Computed values

At the PBEsol+D3 level, a neutral Li-on-In antisite (Li_In) in tetragonal LiInO2 (P4/nmm, No. 129) ((001) biaxial strain ε = +1.5% (indexed on the ordered crystal's axes), 32 atoms per cell) shows a net spin moment of the cell of 2 μB and a largest spin moment on one atom of 0.409 μB. According to PBEsol+SOC, tetragonal LaPd2Ge2 (I4/mmm, No. 139) (remark: doubtful: it includes the strain energy of another functional's geometry) has a formation energy of -0.88 eV/atom. At the DFT (PBEsol) level, the (110) surface of PtNiCu2 (Pmm2) (8.5 Å film) shows a work function of 5.29 eV. At the DFT (PBEsol) level, SnSi2 (F222) (under +1.6% of biaxial strain in the (110) plane) shows a lattice constant a of 5.718 Å, a lattice constant b of 5.892 Å and a lattice constant c of 17.71 Å. At the WC level, PVO4 (I-4) (remark: doubtful) shows a mean electron effective mass of 2.37 m_e. At the vdW-DF-cx level, a neutral Ge vacancy (V_Ge) (next to 4 Ge) in cubic SnGe7 (P-43m, No. 215) (32-site supercell) shows a density of states within about 0.4 eV of the Fermi level of 0.230 states/eV per atom. According to DFT (PBE), 2H-WSSe (P63mc, No. 186) has a mean electron effective mass of 0.47 m_e. At the optB88-vdW level, the tetragonal PtNiGeSi (110) surface (P4mm, No. 99) (9.4-Å-thick slab) shows a work function of 4.94 eV. According to WC, a neutral Au vacancy (V_Au) (site 3 of 3) in rhombohedral Au5CuSn6 (R-3, No. 148) (24-atom supercell, elemental reference states) (remark: doubtful: it includes the strain energy of another functional's geometry) has a formation energy of 0.65 eV. At the PBE+D3(BJ) level, a sheet of YCI (C2/m) (1 layer) shows a mean distance to the nearest neighbour of 2.246 Å, a height between the outermost atoms of 6.957 Å, a lattice constant a of 3.857 Å and a lattice constant b of 7.199 Å. According to DFT (PBEsol), rhombohedral InAlPAs (R3m, No. 160) has a lattice constant a of 4.090 Å, a lattice constant c of 19.97 Å, a density of 4.266 g/cm³, a mean distance to the nearest neighbour of 2.431 Å and a shortest distance between two atoms of 2.357 Å. At the PBE+D3 level, the orthorhombic CsKTe3 (110) surface (Cmc21, No. 36) (6.9-Å-thick slab) shows an electron affinity of 3.19 eV. At the r2SCAN meta-GGA level, the L10 AuCu (110) surface (P4/mmm, No. 123) (10.3-Å-thick slab) shows a calculated band gap of 0.00 eV. At the DFT (PBE) level, the t-Te (10-11) surface (9.5-Å-thick slab) shows a surface energy of 0.17 J/m2. At the HSE06@PBE level, the (100) surface of GeSiO4 (P-421m) (8.7 Å film) shows a calculated band gap of 4.74 eV. According to DFT (PBEsol), orthorhombic Y3Ag2AuMg3 (Amm2, No. 38) has a volume of 22.3 Å³/atom.